bare bixbyite In2O3(111), recoil ejection of O from the surface, O atom 1.36 Å below the topmost atom, with 4 O-In bonds to the surface, 7.58 eV recoil along the outward surface normal, 1.78 nm² cell, 0 K, single trajectory
functional: r2SCAN molecular dynamics
strongest attractive force pulling the oxygen atom back towards the surface: 3.95 eV/Å
O rise at F_max: 1.78 Å
exit angle relative to the surface normal as the oxygen breaks free: 33 degrees
lateral KE of the ejected O as it comes clear: 0.18 eV
instantaneous kinetic energy of the substrate atoms as the O breaks clear: 0.52 eV
largest slab-atom displacement at the moment the ejected O comes clear: 0.39 Å